Simulation summary

Crystal & Space group & Case & Functional & Remark & Result \\
\hline
Y$_2$VAsO$_8$ & I-4m2 & neutral O$_{\mathrm{i}}$, 36-atom cell, μ$_i$ = μ$_i$(pure element) & HSE06 & doubtful: it includes the strain energy of another functional's geometry & formation energy 1.6 eV \\
Sr2AuBi & Fm-3m & (110) surface, 8.3 Å film & HSE06 & doubtful: the gap is so narrow that the bands may be crossed or inverted & theoretical band gap 0.1 eV \\
cubic BaSnO$_3$ & Pm-3m & Mo$_{\mathrm{Sn}}$, substitution level 1/7 & r2SCAN & doubtful: differences from other cells or methods may come from unequal k-meshes, smearings or other settings & largest spin moment on one atom 1.232 μB \\
trigonal TaHfS₂Se₂ & #156 & point defect Te(S) (next to 3 Hf), 1 of 8 replaced & PET-OMat-S (machine-learned potential) & doubtful: it includes the strain energy of another functional's geometry & substitution energy 1.3 eV \\